Simulation summary

compound  space group  system  method  remark  isotropic hyperfine constant a(²⁹Si) [MHz]  anisotropic ²⁹Si hyperfine constant b (A∥ = a + 2b) [MHz]
diamond cubic Si  Fd-3m  Ge_Si-Zn_Si associate, charge -1, spin 1/2, about Cs symmetry, nucleus: Si with 4 Si at 2.35 to 2.36 Å, 5.95 Å from the atom with the most spin, mean of 2 alike  r2SCAN on HSE06 geometries  sensitive to the k-mesh; the isotropic part lacks core polarization  -15.1  -4.05
4H-SiC  P6₃mc  B_Si-Cᵢ associate, 4H polytype, charge 0, spin 1/2, on the hexagonal site of Si, about Cs symmetry, nucleus: Si with 4 C at 1.87 to 1.94 Å, 2.94 Å from the atom with the most spin, mean of 2 alike  r2SCAN on HSE06 geometries  the isotropic part lacks core polarization  -89.7  -5.55